Calculated properties

Q: What does DFT (r2SCAN) give for La₂Pt₄GaP₃ [P-4m2]?
A: The Bader volume averaged over La sites is 20.0 Å^3, the Bader volume averaged over Pt sites is 20.5 Å^3, the Bader volume averaged over Ga sites is 13.0 Å^3 and the Bader volume averaged over P sites is 15.9 Å^3.

Q: What does DFT (r2SCAN) give for MgPd₄Sn₂ [R-3m]?
A: The Bader volume averaged over Mg sites is 5.3 Å^3, the Bader volume averaged over Pd sites is 20.9 Å^3 and the Bader volume averaged over Sn sites is 18.3 Å^3.

Task: estimate the DFT (r2SCAN) result for Hf₄ZnN₂ [Cmcm].
Answer: Bader volume averaged over Hf sites 14.5 Å^3, Bader volume averaged over Zn sites 21.4 Å^3 and Bader volume averaged over N sites 12.4 Å^3

Task: estimate the DFT (r2SCAN) result for Mg3In4Ga2 [C2/c].
Answer: Bader volume averaged over Mg sites 8.3 Å^3, Bader volume averaged over In sites 31.1 Å^3 and Bader volume averaged over Ga sites 26.8 Å^3

Task: estimate the DFT (r2SCAN) result for HfZnGa₆ [P4/mmm].
Answer: Bader volume averaged over Hf sites 15.4 Å^3, Bader volume averaged over Zn sites 14.3 Å^3 and Bader volume averaged over Ga sites 17.4 Å^3

Q: What does r2SCAN+rVV10 give for Rb2BaSnSb2 [Pmc21]?
A: The Bader volume averaged over Rb sites is 31.7 Å^3, the Bader volume averaged over Ba sites is 30.8 Å^3, the Bader volume averaged over Sn sites is 37.0 Å^3 and the Bader volume averaged over Sb sites is 52.7 Å^3.

Task: estimate the DFT (r2SCAN) result for ZrVAg [P4/nmm].
Answer: Bader volume averaged over Zr sites 17.7 Å^3, Bader volume averaged over V sites 16.0 Å^3 and Bader volume averaged over Ag sites 20.6 Å^3

Q: What does DFT (r2SCAN) give for Nd₃Cu₃Sb₄ [I-43d]?
A: The Bader volume averaged over Nd sites is 20.1 Å^3, the Bader volume averaged over Cu sites is 16.1 Å^3 and the Bader volume averaged over Sb sites is 30.8 Å^3.

Task: estimate the DFT (r2SCAN) result for W₆Mo₂Cr [Fmmm].
Answer: Bader volume averaged over W sites 16.3 Å^3, Bader volume averaged over Mo sites 14.8 Å^3 and Bader volume averaged over Cr sites 11.2 Å^3

Task: estimate the DFT (r2SCAN) result for PmSmO₂Cl₂ [P4mm].
Answer: Bader volume averaged over Pm sites 16.4 Å^3, Bader volume averaged over Sm sites 16.0 Å^3, Bader volume averaged over O sites 12.4 Å^3 and Bader volume averaged over Cl sites 25.5 Å^3

Task: estimate the DFT (r2SCAN) result for Cs2TeO4 [Pnma].
Answer: Bader volume averaged over Cs sites 36.6 Å^3, Bader volume averaged over Te sites 13.0 Å^3 and Bader volume averaged over O sites 20.3 Å^3

Task: estimate the DFT (r2SCAN) result for SrCa6Zn2 [C2/m].
Answer: Bader volume averaged over Sr sites 27.3 Å^3, Bader volume averaged over Ca sites 26.9 Å^3 and Bader volume averaged over Zn sites 66.8 Å^3

Task: estimate the r2SCAN+rVV10 result for orthorhombic caesium lead bromide [Pnma].
Answer: Bader volume averaged over Cs sites 37.7 Å^3, Bader volume averaged over Pb sites 25.6 Å^3 and Bader volume averaged over Br sites 40.3 Å^3

Q: What does DFT (r2SCAN) give for CaAl2GeO6 [R-3]?
A: The Bader volume averaged over Ca sites is 13.1 Å^3, the Bader volume averaged over Al sites is 3.2 Å^3, the Bader volume averaged over Ge sites is 6.1 Å^3 and the Bader volume averaged over O sites is 14.8 Å^3.

Q: What does r2SCAN+rVV10 give for K3IBr2 [P-3m1]?
A: The Bader volume averaged over K sites is 22.3 Å^3, the Bader volume averaged over I sites is 59.8 Å^3 and the Bader volume averaged over Br sites is 49.0 Å^3.

Q: What does r2SCAN+rVV10 give for Ruddlesden-Popper Ba₄Zr₃S₁₀ [I4/mmm]?
A: The Bader volume averaged over Ba sites is 27.7 Å^3, the Bader volume averaged over Zr sites is 11.9 Å^3 and the Bader volume averaged over S sites is 29.9 Å^3.

Q: What does DFT (r2SCAN) give for Zn2Ga3Al2 [Immm]?
A: The Bader volume averaged over Zn sites is 17.0 Å^3, the Bader volume averaged over Ga sites is 20.1 Å^3 and the Bader volume averaged over Al sites is 13.1 Å^3.

Task: estimate the DFT (r2SCAN) result for Sr3Th2UN6 [C2/m].
Answer: Bader volume averaged over Sr sites 18.1 Å^3, Bader volume averaged over Th sites 19.8 Å^3, Bader volume averaged over U sites 16.9 Å^3 and Bader volume averaged over N sites 16.5 Å^3

Task: estimate the DFT (r2SCAN) result for Ta₅V₅Ga₆ [Pm].
Answer: Bader volume averaged over Ta sites 17.1 Å^3, Bader volume averaged over V sites 11.4 Å^3 and Bader volume averaged over Ga sites 16.8 Å^3

Q: What does DFT (r2SCAN) give for La₃RuGe₂ [Pnma]?
A: The Bader volume averaged over La sites is 25.1 Å^3, the Bader volume averaged over Ru sites is 23.6 Å^3 and the Bader volume averaged over Ge sites is 30.4 Å^3.

Q: What does r2SCAN+U give for K₃HgNi₂F₉ [P-3m1]?
A: The Bader volume averaged over K sites is 18.9 Å^3, the Bader volume averaged over Hg sites is 17.1 Å^3, the Bader volume averaged over Ni sites is 8.6 Å^3 and the Bader volume averaged over F sites is 14.1 Å^3.

Q: What does r2SCAN+rVV10 give for HgHfS2 [R3m]?
A: The Bader volume averaged over Hg sites is 34.2 Å^3, the Bader volume averaged over Hf sites is 11.9 Å^3 and the Bader volume averaged over S sites is 26.3 Å^3.

Q: What does DFT (r2SCAN) give for Sb2O5 [Cmmm]?
A: The Bader volume averaged over Sb sites is 8.9 Å^3 and the Bader volume averaged over O sites is 14.9 Å^3.

Task: estimate the DFT (r2SCAN) result for alpha-cristobalite gallium(III) phosphate.
Answer: Bader volume averaged over Ga sites 8.7 Å^3, Bader volume averaged over P sites 2.7 Å^3 and Bader volume averaged over O sites 17.8 Å^3